DFT results

[r²SCAN] BaSn2O3 (C2): mean phonon frequency (Ba) = 94 cm-1, mean phonon frequency (Sn) = 141 cm-1, mean phonon frequency (O) = 365 cm-1